DFT results

* ScGaO3 (Pnma): r2SCAN shear modulus μ 94 GPa, modulus of elasticity 245 GPa
* K3AsSe3 (P213, #198): DD-r²SCANH with spin-orbit coupling theoretical band gap Eg 3.83 eV